aqueous-phase ligand exchange between [Zr(OH)₄(H₂O)₂] and C₃H₇NO₂ yielding [Zr(C₃H₇NO₂)(OH)₄(H₂O)] + H₂O, ligand, in any protonation state: β-alaninate by ωB97M-V/C-PCM//B3LYP-D4 with no outer waters (remark: not checked against measurements, and ωB97M-V/SMD's mean absolute error on binding constants is 9.3 log units) => log_10 K (25 °C) 5.1
the second transition state in the aqueous cleavage of the Si-C bond of Si(OH)3-CH2Si(OH)3 (a cluster model of SiC or SiCO) by acid hydrolysis with H3O⁺, 3 further explicit waters, etchant at 1 mol/L, dissociative path; at this point: Si-C breaks and H transfer by B3LYP-D4/C-PCM => Si–C distance to the leaving group 2.859 angstrom, modulus of the imaginary frequency ω_i 368 cm-1
C-type Y₂O₃, Co(Y) defect, charge +2, spin 3, on the Y site with 6 O at a mean 2.28 Å, about C1 symmetry, nucleus: Y with 6 O at 2.20 to 2.45 Å, 3.81 Å from the atom with the most spin by HSE06 (remark: a lower, rearranged state exists) => spin density integrated over the atom's Voronoi cell -0.008 electrons, integrated s spin density inside the atomic PAW sphere -0.002 electrons, p-projected spin magnetization within the atom's PAW sphere -0.003 electrons, d contribution to the site's PAW-sphere spin magnetisation -0.012 electrons, f-orbital spin population in the atom's PAW sphere 0.001 electrons
sapphire (Al₂O₃), Au(Al) defect, charge 0, spin 1, about C3 symmetry, nucleus: O with 3 Al at 1.84 to 2.00 Å and 1 Au at 2.16 Å, 2.16 Å from the atom with the most spin, mean of 3 alike by HSE06 => p-projected spin magnetization within the atom's PAW sphere 0.147 electrons
Pt(111) (clean surface), Ni atom (in C3NiO3; bonded to 3 C, and to 3 Pt of the surface) of the adsorbed product of the step Ni(CO)4 → Ni(CO)3* + CO*, 0.94 nm⁻² coverage by r²SCAN ΔSCF on r²SCAN+rVV10 geometries (remark: not checked against measurements; the program warned about the relaxation's electronic state; the product may have lower forms; less sure for a transition metal in a compound) => XPS chemical shift of Ni 2p3/2 vs. Ni bonded to 4 C in Ni(CO)₄(g) (adsorbate-free surface work function added) -2.77 eV, initial-state Ni 2p3/2 binding energy shift (vs. Ni bound to 4 C in gaseous Ni(CO)₄, work function of the adsorbate-free surface added) -0.25 eV, final-state (FS) term of the Ni 2p3/2 CLS (ref. Ni bound to 4 C in Ni(CO)₄ gas, adsorbate-free surface WF added) -2.52 eV
tetragonal BaTiO3 (space group P4mm), Au on Ti's site by DD-RSH-CAM (remark: the perfect host is probably unstable at 0 K) => d_min(Au–O), q = -3 2.26 angstrom, off-center distance of the Au dopant, charge state -3 0.07 angstrom
Fe-substituted AlN in the zinc blende structure, with a Fe cation site fraction of 4.17%, fully relaxed, single Al₄₆Fe₂N₄₈ SQS by r²SCAN+rVV10 (remark: not checked against measurements) => a-axis lattice constant 4.372 angstrom
reaction MoCp2Cl2* → Mo(cyclo[CCHCHCHCH])CpCl2* + H* on Mo(110) precovered with 6.8 Cl per nm², A = 1.75 nm² by optB88-vdW//rev-vdW-DF2 (remark: the same calculation in rev-vdW-DF2 missed its lab check on clean surfaces' barriers; it binds differently on the clean surface) => transition-state destabilisation relative to the clean surface, both energies referenced to the gas (positive = less stable) 1.46 eV
aqueous-phase oxidation of SiH(GeH₃)(OH)-GeH₃ (a cluster representing SiGe) at the Si-Ge bond by the ClO⁻ ion, +3 explicit H2O, 1 M etchant, 1-step oxidation by LC-ωPBE-D3(BJ)/SMD//B3LYP-D4 (remark: this method missed its lab check; the change with temperature is unreliable; only the oxidant's O transfer was searched, and its Cl transfer may be much faster; ωB97M-V's barriers for Ge and SiGe are far above those from measured etch rates) => log10 of the Eyring rate constant per bond (s⁻¹) at 80 °C and 1 M etchant 4.2
a-In-Zn-O (cation ratio In:Zn = 1:1), O atom (bonded to 2 In and 1 Zn; 3.23 Å from the defect) at interstitial H (charge +1; as a hydroxyl; nearest metals Zn at 2.5 Å, In at 2.6 Å, In at 2.6 Å, In at 2.7 Å and In at 3.1 Å) by LAK on r²SCAN geometries (remark: such values missed their lab check; a learned potential made the glass; includes a lasting rearrangement of the glass) => ¹⁷O quadrupolar coupling constant C_Q 4.72 MHz
180° domain wall on (100) in polar orthorhombic (Pca21) Hf₀.₅Zr₀.₅O₂, with the tetragonal pattern kept and the polar layers shifted by half a cell, cations ordered in planes that alternate along a by r2SCAN (remark: not checked against measurements; the cell's two walls may interact; the functionals may have ended in unlike forms of the wall) => domain-wall energy 375.5 mJ/m²
4-atom Fe cluster on β-Si₃N₄(10-10) with 4.5 NH₂ and 4.5 NH per nm², most stable three-dimensional or standing geometry by r²SCAN+rVV10 (remark: an atom lies within the surface) => smallest Fe-Fe separation within the cluster 2.29 angstrom, d_min to surface N 2.04 angstrom, net Bader charge of the cluster 0.06 e, Σm_Hirshfeld over the cluster atoms (spin only) 11.9 μ_B, adhesion energy relative to the free cluster frozen in its supported geometry (positive = bound) 2.55 eV
wurtzite GaN (space group P63mc), Ca on Ga's site next to interstitial Li, charge +1, spin 1/2, about Cs symmetry, nucleus: Ga with 4 N at 1.93 to 1.95 Å, 4.6 Å from the atom with the most spin, mean of 2 alike by r²SCAN on HSE06 geometries => ⁶⁹Ga quadrupole coupling constant -5.31 MHz, spin density integrated over the atom's Voronoi cell 0.004 electrons
an extra Mg atom in amorphous Ru72B28, relaxed from the largest voids, mean over sites by r2SCAN (remark: a learned potential made the glass) => Bader charge of Mg at the transition state of the easiest hop 1.60 e, volume of the Bader basin of Mg at the easiest hop's saddle 4.9 Å3, atomic magnetic moment of Mg at the saddle of the minimum-barrier hop 0 μ_B, first-neighbor distance of Mg at the saddle of the hop with the lowest activation energy 2.38 angstrom
bare amorphous InGaZnO4, band of the symmetric C-H stretch of CH3 bonded to two Zn (one mode per cell) at the reacting site after the step AlMe2* → AlMe* + Me* (earlier: AlMe3 monomer dissociates at its bond to Me), 1.2 nm² cell by PBEsol (remark: one small patch, and a learned potential made the glass; the product may have lower forms) => average interatomic distance in the bonds that stretch 1.109 angstrom
4H-SiC, Sc(Si)–O(C) pair, most favourable atomic arrangement for each defect charge by r2SCAN (remark: not checked against measurements) => (0/1-) acceptor level above the valence band 2.22 eV, pressure coefficient of the (0/-1) transition level relative to the valence band maximum 8 meV/GPa, pressure derivative of the (0/-1) level depth below the conduction-band minimum -6 meV/GPa
the reaction Rh(acac)(cod)* → Rh(cod)* + acac* on Rh(111) precovered with 7.6 O per nm², 1.57 nm² cell, acac: acetylacetonate, cod: 1,5-cyclooctadiene by harmonic transition-state theory on rev-vdW-DF2 (remark: this method missed its lab check on clean surfaces' barriers; the layer has a lower arrangement that the search missed; the layer rearranges into a higher form than its reference, and a lower one may exist; the search may have missed a lower arrangement of the layer; may be too fast, as any rise to the separated fragments isn't counted) => log10 of the reactive uptake coefficient at 300 °C, excluding site blocking by the layer -0.3
TiSi₂ (space group No. 63), Au diffusing interstitially, lattice constants a < c < b by RPBE on r²SCAN geometries (remark: not checked against measurements) => E_m along [100] 1.31 eV, migration energy in the (010) plane 1.31 eV, upper bound on the migration barrier for three-dimensional diffusion 2.49 eV, transition-state solution energy of Au, highest saddle, vs. elemental bulk Au 5.06 eV
rutile GeO₂ (space group No. 136), Ni(Ge) defect, charge -1, spin 1/2, about D2h symmetry, nucleus: Ni with 6 O at 1.88 to 2.00 Å, part of the defect and with the most spin by DD-PBE0 on HSE06 geometries (remark: transition-metal guests' couplings missed their lab check; the orbital term is left out, and may be large) => dipolar hyperfine parameter T for ⁶¹Ni (A_∥ = A_iso + 2T) -76.9 MHz
AlN(10-10), with one NH2 on each top Al and one H on each top N, band of the C-C stretch of CH3 bonded to C (mixed with the N-C stretch of CH2 bonded to C and N; rock of CH3 bonded to C; the lower in wavenumber of 2 such; 3 modes per cell) at the reacting site after the step N-H* + Hf(NEtMe)4 → N-Hf(NEtMe)3* + HNEtMe, 0.9 nm² cell by r²SCAN+rVV10 (remark: noisy force constants; the product may have lower forms) => interatomic force constant along the bond axis, from the Cartesian Hessian 17.2 eV/Å², participation of the named motion in the band 27 %
β-Ga2O3 (space group C2/m), Ti on Ga's site next to a vacancy of O, on the Ga site with 6 O neighbours at a mean 2.00 Å and the O site with 4 Ga neighbours at a mean 2.01 Å, net spin 0 μB at charge +3 and 1 μB at charge +2 by r2SCAN (remark: one charge is never the lowest (negative U); the pair isn't bound at some charges; from an extrapolated curve; such values missed their lab check) => lattice relaxation energy in charge state +2, starting from the relaxed structure of charge state +3 0.77 eV, Huang–Rhys S of the final charge state +2 after a vertical transition at the geometry of charge state +3 15
adsorbed AlClI → adsorbed AlCl + adsorbed I on η2-CuAl(001) with Al/Cu termination, lattice axes labelled so that b < c < a by harmonic transition-state theory on r²SCAN+rVV10//rev-vdW-DF2 (remark: the same calculation in rev-vdW-DF2 missed its lab check on barriers) => log10 k_f(200 °C) in s⁻¹ 8.0, log10 k_f(300 °C) in s⁻¹ 8.8, log10 k_f(400 °C) in s⁻¹ 9.3, base-10 logarithm of the per-site reverse rate constant in s⁻¹ at 300 °C and unit coverages 9.4
reaction MoP* → Mo* + P* on Mo/N-terminated β-Mo2N(001) by optB88-vdW//rev-vdW-DF2 (remark: the same calculation in rev-vdW-DF2 missed its lab check) => activation energy from the adsorbed reactant 0.51 eV
additional molybdenum atom in the amorphous La₂Si₂O₇ matrix, charge state +5, E_F at midgap, averaged over the lowest-energy site of each cell by DD-PBE0 on r²SCAN geometries (remark: not checked against measurements; a learned potential made the glass; this method may prefer other sites) => solution energy (atomic Mo reference) -5.53 eV
the aqueous cleavage of the Si-Cl bond of Si(SiH3)3-Cl (a cluster model of silicon after a halogen's etch) by water, 6 further explicit waters, in pure water, direct path with no adduct by ωB97M-V/C-PCM//B3LYP-D4 (remark: this method missed its lab check) => activation free energy at 25 °C (largest rise from the reactants or any earlier minimum) 41.3 kJ mol⁻¹, base-10 logarithm of the per-bond Eyring rate (s⁻¹) in neat water at 25 °C 5.6
monoclinic ZrO₂ (space group No. 14), N(O)–Al(Zr) pair, charge +3, spin 1/2, on the O site with 3 Zr at a mean 2.09 Å, about C1 symmetry, nucleus: Zr with 7 O at 2.07 to 2.31 Å, 3.23 Å from the atom with the most spin by HSE06 (remark: the isotropic part lacks core polarization) => b(⁹¹Zr) (axial hf coupling, A∥ = a + 2b) -3.12 MHz
Ru(tmm)(CO)3 adsorbed on Al-terminated RuAl(100) precovered with 5.0 C2H5 per nm², 1.61 nm² cell, tmm: trimethylenemethane by RPBE//rev-vdW-DF2 (remark: the same calculation in rev-vdW-DF2 missed its lab check on clean surfaces) => binding energy to the surface (negative if bound) 0.20 eV
parallel bilayer van der Waals heterostructure of MgBr₂ on HfSe₂ undergoing interlayer sliding from AbC AbC to AbC BcA, site order bottom to top, uppercase = anion, coherently strained layers by LDA (remark: not checked against measurements) => lattice parameter 3.703 angstrom, change in the electrostatic potential step (top vacuum minus bottom vacuum) -76.8 mV, magnitude of ΔP_2D/2 on switching (out-of-plane dipole per unit area) 0.340 pC/m, interlayer slip barrier from AbC AbC stacking 18.96 meV per unit cell, sliding barrier normalized by interface area, out of AbC AbC stacking 1.596 meV/Å^2, barrier to interlayer sliding from the AbC BcA stacking order 5.46 meV per unit cell
gaseous 1,3-cyclohexadiene (chd), C atom (bonded to H and 2 C; C-C 1.34 to 1.50 Å; one of 2 alike), free gas-phase molecule by all-electron r²SCAN ΔSCF on r²SCAN+rVV10 geometries => C 1s binding energy shift relative to C bonded to 4 H in gas-phase CH₄ -0.92 eV
Hf_Ru in a-Ru₇₂B₂₈, sample mean, one value per site by r2SCAN (remark: not checked against measurements; a learned potential made the glass; some hops differ from the host atom's; only 1 site gave a value; sites were chosen for an easy hop of the host's atom) => vacancy binding energy, E_b, with a neighbouring Ru vacancy (positive if attractive) 0.31 eV
MgO (space group Fm-3m), Ga on Mg's site next to N on O's site, charge +1, spin 1/2, about C2v symmetry, nucleus: O with 6 Mg at 2.10 to 2.14 Å, 2.92 Å from the atom with the most spin, mean of 2 alike by HSE06 => p-projected spin magnetization within the atom's PAW sphere 0.042 electrons
additional nickel atom in the amorphous Zn₂SiO₄ matrix, charge state +2, averaged over the lowest-energy site in each cell by r2SCAN (remark: this method missed its lab check; a learned potential made the glass) => separation of the nickel atom from its closest neighbor 1.96 angstrom